At the HSE06 level, BaSb(PO4)2 [P-3] shows a computed least direct gap of 1.42 eV and a computed band gap with spin-orbit coupling of 1.22 eV. At the r2SCAN level, Mg3Au12In [P4/mmm] shows a formation energy of -0.32 eV per atom. At the r²SCAN+rVV10 level, Sr2Ni2Zn [R-3m] (remark: elastically unstable) shows an elastic constant (C11) of 93.4 GPa, an elastic constant (C12) of 41.5 GPa, an elastic constant (C13) of 4.8 GPa, an elastic constant (C33) of 49.8 GPa, an elastic constant (C44) of -12.0 GPa and an elastic constant (C14) of -2.0 GPa. At the r2SCAN level, LaY2Ir2PtZn3 [Amm2] shows a formation energy of -0.81 eV per atom. At the r2SCAN level, ZrNi9In2 [R-3m] shows a site moments (Zr) of -0.09 μB. At the r2SCAN level, La2P3N7 [C2/c] shows a field gradient Vzz (La) of 11.0 ×10²¹ V/m², a field gradient's asymmetry (La) of 0.09, a quadrupole coupling size (La) of 54.9 MHz and a highest NQR line (La) of 11.8 MHz. According to r2SCAN, La2Pd2Al3 [C2/m] has an absorption of a small sphere in water (400 to 700 nm) of 21 μm²/μm³ and an absorption of a small sphere in water (700 to 1350 nm) of 5.6 μm²/μm³. At the r2SCAN level, Cu5Au4Zn2 [P2/m] shows a volume of 14.4 Å³ per atom.